Computed values

HSE06 on r2SCAN geometries run on low-density amorphous structure of InGaZnO4 at 5.24 grams per cubic centimetre, Zn atom (bonded to 5 O; 3.26 Å from the defect) at an O vacancy holding one H (charge +1; as H on metal; the missing O was bonded to 2 Ga and 2 Zn; nearest metals Ga at 1.8 Å, Ga at 1.9 Å, Zn at 2.6 Å, Zn at 3.3 Å and Zn at 3.6 Å) (remark: such values missed their lab check; a learned potential made the glass) finished: QCC C_Q for Zn-67 = 9.6 MHz
LC-ωPBE-D3(BJ)/SMD//B3LYP-D4 run on the aqueous cleavage of the Si-O bond of Si(CH3)3-OSi(CH3)3 by OH⁻, 3 further explicit waters, etchant at 1 mol/L, associative path (remark: this method missed its lab check) finished: Gibbs free energy of the reactant complex relative to the separated reactants at 25 °C = 34.5 kJ mol⁻¹, Gibbs energy of activation Δ‡G for TS1 measured from the isolated reactants (formation of the Si-O bond, 25 °C) = 88.4 kJ mol⁻¹, G(adduct intermediate) − G(separated reactants) at 25 °C = 84.6 kJ mol⁻¹, Gibbs free energy change ΔG on going from the separated reactants to the second TS (Si–O scission) at 25 °C = 93.4 kJ mol⁻¹, Gibbs free energy of the product complex relative to the separated reactants at 25 °C = 26.3 kJ mol⁻¹
binary-encounter-Bethe (BEB) theory on Hartree-Fock orbitals with an ωB97M-V threshold run on gaseous CH2FCN, name: fluoroacetonitrile (remark: its ionization threshold is unsure) finished: σ_max (total electron-impact ionization) = 5.97 Å²
DFT-HSE06 run on Hf-site Fe in free-standing 1T-HfS2 single layer finished: equilibrium charge state at midgap = -1 e, highest accessible stable charge state q = 1 e, lowest accessible stable charge state q = -2 e
optB88-vdW//r2SCAN+rVV10 run on clean (0001) surface of ruthenium, reaction AlCl3 → AlCl2* + Cl* at a full inhibitor layer of aniline (bound by aniline → C6H6N* + ½ H2; 1.9 per nm²), supercell area of 1.57 nm² (remark: not checked against measurements; an unconfirmed saddle) finished: transition-state energy relative to the separated reactants = -2.30 eV, barrier height measured from the adsorbed state = 0.15 eV, change in transition-state energy due to the inhibitor (inhibited − uninhibited, most favorable site on each) = -0.10 eV
DD-PBE0 on HSE06 geometries run on 3C-SiC, pair made of a carbon vacancy and hydrogen at an interstitial site, 3C polytype, charge 0, spin 1/2, about C2v symmetry, nucleus: Si with 4 C at 1.89 Å, 3.01 Å from the atom with the most spin, mean of 2 alike finished: Voronoi atomic spin population ρ = 0.017 electrons
r2SCAN+rVV10 run on tetragonal (P42/nmc) ZrO2 with Sn on 3.12% of the cation sites and uncompensated vacancies on 1.56% of the O sites, stress-free, one quasi-random Zr31SnO63 cell (remark: this method missed its lab check) finished: tr(ε^S)/3 (static, relative) = 47.3, minimum principal static dielectric constant (clamped, constant strain) = 19.1, intermediate principal low-frequency dielectric constant at constant strain, ionic plus electronic = 60.9, largest eigenvalue of the static dielectric tensor at fixed strain = 61.8
HSE06 on r2SCAN geometries run on amorphous In-Ga oxide (In:Ga = 1:1), O atom (bonded to 1 In and 2 Ga; 2.90 Å from the defect) at interstitial H (charge +1; as a hydroxyl; nearest metals In at 2.6 Å, Ga at 2.8 Å, In at 2.8 Å, Ga at 3.0 Å and Ga at 3.0 Å) (remark: such values missed their lab check; a learned potential made the glass) finished: oxygen-17 quadrupolar coupling C_Q = 5.99 MHz
r2SCAN+rVV10 run on zinc blende GaSb (F-43m), substitutional nitrogen on the antimony site (remark: this charge state isn't settled) finished: QTAIM charge of the N atom with the defect in the 0 charge state = -1.44 e
rev-vdW-DF2//r2SCAN+rVV10 run on bare TiN(100), reaction MoF6 → MoF6* (between the inhibitors) at a full inhibitor layer of aniline (bound by aniline → C6H6N* + ½ H2; 4.5 per nm²), 1.78 nm² cell (remark: not checked against measurements) finished: reaction energy to the adsorbed products, relative to the separated reactants = -1.15 eV
rev-vdW-DF2 on r2SCAN+rVV10 geometries run on non-crystalline Hf2Si2O5N2, reaction Hf-N + HF → Hf-F + H-N of one molecule with one Hf-N bond, for a single 2.09 Å bond selected for its low transition-state energy, attacked Hf coordinated by 3 O and 3 N, leaving N by 1 Si and 2 Hf at 111° and 122° to that bond (remark: the same calculation in r2SCAN+rVV10 missed its lab check on reaction energies; a learned potential made the glass; other bonds change too; the search is unsure in glasses with a metal; the molecule falls apart with no barrier; the attacked bond doesn't fully break) finished: ΔE_rxn (vs. free molecule + empty glass, negative = favourable) = -1.51 eV
rev-vdW-DF2 run on one Cr atom on suspended single-layer 1H-NbS2 with two vertically aligned S vacancies, one per face, adatom at its binding site finished: Cr Bader charge = 0.60 e, site-projected moment of Cr (Hirshfeld scheme) = 3.35 μ_B, M_tot = 2.56 μ_B, nearest-neighbour Cr–S distance = 2.31 Å, nearest-neighbour Cr–Nb distance = 2.70 Å